Calculated properties

r2SCAN+rVV10 gives a free-standing (-111) film of 6 cation layers cut from monoclinic (P21/c) Hf0.5Zr0.5O2 (Hf and Zr in alternate planes, bare, doped with 1 Zn for Hf and 1 O vacancy per 44 Å² cell, dopants in the outermost cation layer) (remark: this method missed its lab check) a segregation energy relative to the film centre, negative if favourable of -1.922 eV per Zn.

CCSD(T)//ωB97X-D3(BJ) gives the gas-phase dissociative ionization e⁻ + Ir(CO)(PMe3) → Ir(PMe3) + CO⁺ + 2 e⁻ (remark: not checked against measurements) a 0 K thermochemical threshold energy of 16.20 eV.

r2SCAN+rVV10 on r2SCAN geometries predicts that an extra Ru atom in hydrogenated amorphous silicon carbonitride (SiCN:H) with 39% H (charge 0, mean over cells) (remark: not checked against measurements; the glass is a bond-switching model; a lower path may be missing) has a ΔE‡ for 10 Å migration from the lowest-energy site of 2.78 eV.

DFT-r2SCAN predicts that an O atom (neighbours Zn at 1.97 Å (which has 4 O), Zn at 2.08 Å (5 O), In at 2.17 Å (6 O), Zn at 2.37 Å (4 O); 2.57 Å from the defect) at interstitial H (charge -1; as H on metal; nearest metals Zn at 1.6 Å, In at 1.8 Å, Zn at 2.3 Å, Zn at 3.3 Å and In at 3.4 Å) in amorphous In-Zn oxide (In:Zn = 1:2) (remark: not checked against measurements; a learned potential made the glass; usually not the lowest form at this charge; without the cell's charged background, about 0.2 eV higher per unit of positive charge; with the core hole its sign may differ) has an O 1s XPS binding energy shift (initial-state approximation) referenced to the mean of all O sites in the defect-free film of -0.52 eV and an initial-state chemical shift of the O 1s XPS binding energy from the same atom's defect-free value of -0.63 eV.

RPBE on r2SCAN geometries predicts that La impurity in hexagonal TaN in P-62m (chemical potentials bounded by the elemental phases or spontaneous vacancy formation, competing compounds not considered) (remark: the same calculation in r2SCAN missed its lab check; may not be converged with the cell's size; this route is in doubt) has an activation energy for Ta-vacancy-mediated diffusion at equilibrium under Ta-rich conditions, referenced to the most stable site of 6.49 eV and an equilibrium E_a for Ta-vacancy-assisted diffusion from the ground-state site, N-rich of 4.52 eV.

HISS gives an indium dangling bond with two P neighbours and one O neighbour plus an added Cl atom, near an Al2O3/InP(001) (In-terminated) interface (0.4 Å inside InP from interface 1, the cation-terminated top InP (001) surface capped by Al2O3) (remark: one site in one model; shallow levels aren't counted; a lower structure may be missing; the passivant also bonds to other atoms) a q (E_VBM ≤ E_F ≤ E_CBM, InP) of 0.00 e.

r2SCAN+rVV10 gives a Cl atom (in AlCl2; bonded to Al) of the adsorbed product of the step AlCl3 → AlCl2* + Cl* on bare Pt(111) (coverage 0.94 per nm²) (remark: the program warned about the relaxation's electronic state; the product may have lower forms) a d(Cl–Al) of 2.09 Å and a vertical distance above the highest heavy atom of the adsorbate-free surface of 3.7 Å.

DFT-HSE06 predicts that a pair made of substitutional F on the O site and substitutional Ca on the Al site (F_O–Ca_Al) in alpha-Al2O3 (charge +1, spin 1/2, about C1 symmetry, nucleus: F with 2 Al at 1.83 to 1.99 Å and 1 Ca at 2.10 Å, part of the defect, 5.73 Å from the atom with the most spin) has a Voronoi atomic spin population ρ of 0.000 electrons.

rev-vdW-DF2 predicts that dissociation of adsorbed AlClI into AlI* and Cl* on Al-terminated NiAl(100) (remark: this method missed its lab check) has an energy barrier for the surface reaction from the adsorbed initial state of 0.24 eV.

binary-encounter-Bethe (BEB) theory on G0W0 levels//ωB97X-D3(BJ) gives gaseous C2H5Br (name: bromoethane) (remark: this method missed its lab check) a peak total electron-impact ionisation cross-section of 10.3 Å².

r2SCAN with semicore states gives a Ga atom (bonded to 4 O at 1.84 to 1.89 Å) (the lower in coupling of 2 such) in amorphous InGaZnO_x (In/Ga/Zn molar ratio 1/4/1) (pristine, quenched model 3) (remark: such values missed their lab check; a learned potential made the glass) a ⁷¹Ga quadrupole coupling C_Q (eQV_zz/h) of 10.9 MHz.

DFT-HSE06 predicts that a pair made of substitutional La on the Zr site and substitutional La on the Zr site (La_Zr–La_Zr) in tetragonal ZrSiO4 in I41/amd (charge -1, spin 1/2, about Cs symmetry, nucleus: O with 1 Si at 1.62 Å and 2 La at 2.39 to 2.41 Å, with the most spin) has an oxygen-17 hyperfine interaction tensor eigenvalue closest to zero of 41.6 MHz, an oxygen-17 hyperfine interaction tensor eigenvalue with the middle absolute value of 43.1 MHz, a largest-magnitude principal value of the ¹⁷O hyperfine tensor of -166 MHz and a core-polarisation term of the isotropic ¹⁷O HFCC of 58.8 MHz.

ωB97M-V//r2SCAN+rVV10 gives Ru(EtCp)2 adsorbed on bare monoclinic HfO2(001) (non-dissociative adsorption, θ = 0.95 nm⁻²) (remark: not checked against measurements; partly dissociated, with a bond stretched by over 18%; the surface is metastable, as it has a lower form; a bond of the surface opens) a binding energy to the surface (negative if bound) of -1.35 eV.

r2SCAN on r2SCAN+rVV10 geometries predicts that a Hf atom (in C9H24HfN3; bonded to 3 N, and to 2 O of the surface) of reacted Hf(NEtMe)4 (split into C9H24HfN3 (on Mo and O) and C3H8N (on Mo)) on O-covered Mo(110) (0.50 ML, threefold sites, 2×1) (adsorbed at a surface density of 0.55 × 10¹⁴ per cm²) (remark: other products may be lower) has a net Bader charge of the hafnium atom in the ground state of 2.39 e, a Bader charge on Hf in the core-hole state, including the charge of the hole of 2.31 e and a Bader electrons gained by the adsorbate upon core-hole creation (overestimates the charge transfer) of 0.76.

ωB97M-V//ωB97X-D3(BJ) gives the gas-phase dissociation BMe2(CH2Ph)⁺ → BMe(CH2Ph)⁺ (rearranged) + CH3 (remark: not checked against measurements) an energy change on dissociation at 0 K of 1.81 eV.

ωB97M-V/SMD//B3LYP-D4 with 12 explicit outer waters gives aqueous [WO3(OH)]⁻ + C7H6O3 ⇌ [WO2(C7H4O3)(OH)(H2O)]⁻ (ligand, in any protonation state: salicylate) (remark: not checked against measurements, and ωB97M-V/SMD's mean absolute error on binding constants is 2.5 log units) a base-10 logarithm of the equilibrium constant at 25 °C of 5.6 and a Δ_rG° at 25 °C of -31.9 kJ/mol.

r2SCAN molecular dynamics gives the recoil ejection of SiO3 from the surface of (10-10) surface of β-phase Si3N4, originally clean, then O-substituted (2 N replaced by 3 O, 3.0 per nm²) (outward-normal kick to the whole SiO3 group incl. shared ligands, 1 Si-N and 3 O-Si bonds to the surface, Si 1.04 Å below the highest atom, 1.32 nm² cell, 0 K, one trajectory, 27.13 eV recoil) a force pulling the SiO3 fragment back toward the surface at 66.2 fs of 2.30 eV/Å, a force pulling the SiO3 fragment back toward the surface at 78.61 fs of 2.02 eV/Å, a force pulling the SiO3 fragment back toward the surface at 93.87 fs of 0.76 eV/Å and a force pulling the SiO3 fragment back toward the surface at 110.17 fs of 0.27 eV/Å.

r2SCAN+rVV10//rev-vdW-DF2 predicts that O2 adsorbed on Ru(0001) precovered with 9.8 CO per nm² (1.02 nm² cell) (remark: the same calculation in rev-vdW-DF2 missed its lab check on clean surfaces) has a ΔE_ads (negative for stable adsorption) of -1.82 eV.

LAK on r2SCAN geometries gives an O atom (bonded to 1 In and 3 Zn at 1.92 to 2.14 Å) in amorphous In-Zn oxide (In:Zn = 1:1) (defect-free, quenched sample 7) (remark: such values missed their lab check; a learned potential made the glass) an oxygen-17 quadrupolar coupling C_Q of 2.27 MHz.

optB86b-vdW on r2SCAN geometries predicts that dissolved Os in CoSi2 in Fm-3m (rich limits set by the pure elements or spontaneous vacancies, ignoring other compounds) (remark: not checked against measurements) has an equilibrium activation energy for diffusion by the interstitial mechanism, relative to its most stable site (Co-rich limit) of 2.75 eV and an equilibrium activation energy for diffusion by the interstitial mechanism, relative to its most stable site (Si-rich limit) of 3.03 eV.

r2SCAN on rescaled PBEsol geometries predicts that a free-standing 2.94 nm thick (100) film of Co in Fm-3m (17 atomic layers, 300 K, current along [001]) (remark: not checked against measurements; a lower magnetic state may have been missed) has a G_ball/W of 46.5 G₀/nm, a conductance per unit cross-section in the ballistic limit of 1.21 ×10¹⁵ S/m², a ballistic conductance per unit area relative to bulk of 0.958, a σ/σ_bulk (same constant τ) of 0.905 and a majority-spin ballistic conductance fraction G_maj/(G_maj + G_min) of 43 %.

LAK on r2SCAN geometries gives an O atom (bonded to 2 In and 2 Zn; 3.53 Å from the defect) at interstitial H (charge +1; as a hydroxyl; nearest metals Zn at 2.4 Å, Zn at 2.6 Å, In at 2.7 Å, In at 2.9 Å and In at 2.9 Å) in amorphous In-Zn oxide (In:Zn = 2:1) (remark: such values missed their lab check; a learned potential made the glass; the sign means little, as η is near 1) an oxygen-17 quadrupolar coupling C_Q of 3.18 MHz.

r2SCAN ΔSCF gives substitutional Ru on the In site (Ru_In) in zinc blende InP (charge +1, atom: In with 4 P at 2.55 to 2.63 Å, 4.1 Å from the defect) (remark: such values missed their lab check, which had only other elements; one k-point can split like atoms by about 0.3 eV) an In 3d core-level shift (CLS) referenced to the ideal bulk crystal of 0.17 eV, an In 3d BE shift due to initial-state effects, relative to the perfect lattice of 0.24 eV and a final-state term of the In 3d CLS (referenced to the defect-free bulk) of -0.07 eV.

DFT-HSE06 gives Ag at an interstitial site (Ag_i) in rhombohedral LaAlO3 (remark: a further charge may be stable; a lower state may be missing; this method missed its lab check) a highest stable charge state of 3 e.

HSE06 on r2SCAN geometries gives an O atom (bonded to 2 In and 2 Zn; 3.12 Å from the defect) at an O vacancy with one H 2.0 Å away (charge -1; as H on metal; the missing O was bonded to 1 In, 1 Ga and 1 Zn; the metals nearest to the vacant site are Zn at 1.6 Å, Ga at 1.7 Å, In at 2.3 Å, Zn at 3.4 Å and In at 3.4 Å) in amorphous InGaZnO_x (In/Ga/Zn molar ratio 5/1/6) (remark: such values missed their lab check; a learned potential made the glass; it may ionize in a larger cell; metals trap two of the electrons, and in HSE06 such forms are almost never as stable as charge +1) an oxygen-17 quadrupolar coupling C_Q of 3.31 MHz.

DFT-r2SCAN gives an O atom (bonded to 1 In and 2 Ga; 2.44 Å from the defect) at an O vacancy (charge +2; the missing O was bonded to 1 In, 2 Ga and 1 Zn; nearest metals In at 2.3 Å, Zn at 2.4 Å, Ga at 2.6 Å, Ga at 2.7 Å and Ga at 3.1 Å) in amorphous InGaZnO_x (In/Ga/Zn molar ratio 3/2/1) (remark: not checked against measurements; a learned potential made the glass; without the cell's charged background, about 0.2 eV higher per unit of positive charge; with the core hole its sign may differ) an O 1s XPS binding energy shift (initial-state approximation) referenced to the mean of all O sites in the defect-free film of -0.03 eV and an initial-state chemical shift of the O 1s XPS binding energy from the same atom's defect-free value of -0.28 eV.

optB88-vdW//rev-vdW-DF2 gives the reaction SiH3Br* → SiH3* + Br* on Mo/Si-terminated tetragonal MoSi2(110) (remark: not checked against measurements) a ΔE_r (each adsorbed species calculated separately) of -0.16 eV.

r2SCAN+rVV10 on rev-vdW-DF2 geometries gives an ordered monolayer of the alkene C12H7F17 (C-H* + R-CH=CH2 → C-CH2CH2R*, R = 1H,1H,2H,2H-perfluorodecyl) on H-terminated diamond(111), with one H on each top C atom (grafting density 3.04 molecules/nm², 1 per simulation cell) (remark: this kind of calculation missed its lab check; such changes were mostly too negative) a Φ_coated − Φ_uncoated (step in E_vac at zero band bending) of 0.58 eV.

r2SCAN+rVV10 predicts that one H2 molecule in In2O3 in non-crystalline form (min.-energy site, 1 cell, d(center–nearest atom) = 2.06 Å in pristine glass, min. contact d(H···O) = 1.80 Å) (remark: not checked against measurements; a learned potential made the glass; for the intact gas, which may also react with the glass) has a solution energy E_sol (gas-phase reference, negative = bound) of -0.02 eV and an E_sol(with ZPE) − E_sol(without ZPE) of 0.13 eV.

r2SCAN on r2SCAN+rVV10 geometries gives reacted trisilylamine (split into ClH8NSi3 (with Cl from the slab, with no bond to the surface) and H (on Ge)) on Cl/Si0.5Ge0.5(100)-(2×1) with two Cl per dimer, one on each atom (adsorbed at a surface density of 0.82 × 10¹⁴ per cm²) (remark: one random arrangement of the alloy; other products may be lower) an adsorbate-induced vacuum level shift relative to the adsorbate-free surface of -0.30 eV.

DFT-r2SCAN gives w-AlN with 6.25% Zr and 2.08% compensating vacancies on the cation sublattice (film orientation (0001), -1% biaxial strain, single quasi-random Al44Zr3N48 supercell, lowest unconstrained path located for switching 48 formula units) (remark: not checked against measurements) a ΔE_sw (switching barrier) of 72.5 meV per formula unit.

RPBE//rev-vdW-DF2 gives CH on Al/Co-terminated CoAl(110) with 4.4 preadsorbed AlCl per nm² (A = 0.91 nm²) (remark: the same calculation in rev-vdW-DF2 missed its lab check on clean surfaces) an E_form using CH4 gas and H2 gas as references of 1.33 eV and a change in E_ads with respect to the pristine surface (positive = less strongly bound) of 0.09 eV.